DFT results

We ran TPSS on anti-NiAs-type NbN (uniaxial [11̄00] strain of -1.5%) and found that its density of states within about 0.2 eV of the Fermi energy is 0.195 states/eV per atom and its mean carrier speed at the Fermi energy is 4.370 10⁵ m/s.